Simulation summary

Crystal, Case, Method, Mo-I distance in the transition state (breaking bond) [Å], Magnitude of the transition state's imaginary frequency (rigid slab) [cm-1], Net Bader charge on the adsorbate in the transition state [e], Zero-point correction to the forward barrier [eV]
MoO₂I₂* → MoO₂I* + I* on Mo(321) precovered with 5.4 Si/nm², lateral cell area: 1.11 nm², rev-vdW-DF2, 3.26, 53, -2.57, -0.01